Calculated properties

| compound | system | theory | remark | result |
|---|---|---|---|---|
| V_O–H complex near the a-HfO2/a-Al2O3 interface | a-HfO2 side of interface 1, d = 1.9 Å | HSE06 | one site in one model; this method missed its lab check | 177Hf isotropic hyperfine interaction at the main spin-bearing atom, charge state 0 215.7 MHz |
| O vacancy near the amorphous HfO2/amorphous In2O3 interface | 5.4 Å from interface 1 in a-HfO2, coordinated by 2 Hf | HSE06 | one site in one model; this method missed its lab check | 177Hf isotropic hyperfine interaction at the main spin-bearing atom, charge state +1 749.0 MHz |